DFT results

An O atom (neighbours Ga at 1.85 Å (which has 4 O), In at 2.05 Å (5 O), Zn at 2.09 Å (5 O); 2.68 Å from the defect) at an O vacancy (charge +2; the missing O was bonded to 1 In, 1 Ga and 1 Zn; nearest metals Ga at 2.3 Å, In at 2.5 Å, Zn at 2.7 Å, Ga at 2.7 Å and Ga at 3.2 Å) in InGaZnO$_{4}$ in the amorphous phase (1 eV broadening, energy scale calibrated to ZnO's measured peak) was studied in LAK with a full core hole on r²SCAN geometries (remark: such values missed their lab check; a learned potential made the glass), where its O K-edge XANES onset energy at σ = 0.25 Mb equals 531.26 eV, its E$_{centroid}$ (O K-edge XAS, 528–548 eV) equals 538.54 eV, its E$_{peak}$ (O K-edge XAS, peak 1 of 4) equals 533.3 eV, its O K-edge photoabsorption peak location (no. 2 of 4) equals 534.9 eV, its O K-edge absorption peak energy (3rd of 4 peaks) equals 539.1 eV and its O K-edge XAS peak position (4th of 4 peaks) equals 544.4 eV.
Within RPBE//rev-vdW-DF2, Ta$_{3}$I$_{7}$ [No. 64] (remark: not checked against measurements) is found to have a heat of formation (from solid Ta and I₂ gas) of -0.46 eV atom⁻¹.
Within RPBE + dilute-defect thermodynamics, the V$_{\mathrm{Al}}$ defect in HfAl [No. 63] (remark: not checked against measurements) is found to have a low-T effective defect formation energy, E$_{f}$^eff, for the on-stoichiometry crystal of 2.02 eV.
Within r²SCAN+rVV10, the reaction O-[C5H13O2Si]* + HfCp2Me2 → O-Hf(C5H5)2Me* + [C5H13O2Si]Me* (HfCp2Me2 = bis(cyclopentadienyl)dimethylhafnium) at a full inhibitor layer of trimethoxy(propyl)silane (bound by Si(nPr)(OMe)3 + H* → SiC5H13O2* + CH4O; 2.5 per nm²), less one molecule per cell, on amorphous HfO$_{2}$ surface bearing 6.7 OH groups per nm² (1.19 nm² cell) (remark: not checked against measurements; an unconfirmed saddle; one patch of a glass that a learned potential made) is found to have an energy of the transition state with respect to the separated reactants of 1.19 eV and an activation energy from the adsorbed state of 2.23 eV.
aniline adsorbed on α-quartz SiO2(0001) with 9.7 geminal silanols per nm² (coverage 0.70 per nm², intact) was studied in r²SCAN+rVV10, where its energy cost of deforming the surface to its adsorbed geometry equals 0.32 eV, its E(adsorbate in adsorbed geometry) − E(relaxed free adsorbate) equals 0.05 eV, its ΔE$_{int}$ of the deformed adsorbate and slab equals -1.04 eV and its nonlocal correlation contribution to the adsorption energy (dispersion) equals -0.27 eV.
an m-Hf$_{0.5}$Zr$_{0.5}$O$_{2}$ (100) slab in vacuum (P21/c, 6 cation layers) (Hf and Zr in alternate planes, with 2 NH3 taken up on each face per 27 Å² cell) was studied in PBEsol on r²SCAN+rVV10 geometries (remark: not checked against measurements; sensitive to the arrangement of H), where its absolute vacuum-level difference between the two surfaces equals 0.01 eV.
an added Ru atom in a-Si$_{4}$O$_{5}$N$_{2}$ (charge +3, Fermi level at mid-gap, mean over cells' lowest sites) was studied in r2SCAN meta-GGA (remark: not checked against measurements; a learned potential made the glass), where its solution energy referenced to bulk Ru equals 8.51 eV and its solution energy relative to an isolated Ru atom equals 2.24 eV.
An In atom (bonded to 5 O; 3.49 Å from the defect) at an O vacancy holding one H (charge -1; as H on metal; the missing O was bonded to 2 Ga and 1 Zn; nearest metals Ga at 1.7 Å, Ga at 1.9 Å, Zn at 2.4 Å, Ga at 2.6 Å and Ga at 3.7 Å) in amorphous In-Ga-Zn-O (In:Ga:Zn = 2:1:1) was studied in r2SCAN meta-GGA (remark: not checked against measurements; a learned potential made the glass; the structure isn't a minimum in HSE06; metals trap two of the electrons, and in HSE06 such forms are almost never as stable as charge +1; without the cell's charged background, about 0.2 eV higher per unit of positive charge; with the core hole its sign may differ), where its In 1s BE shift (initial state only) vs. mean In BE of the defect-free film equals 0.54 eV and its initial-state In 1s core-level shift (CLS) from the same atom's binding energy in the pristine structure equals 0.08 eV.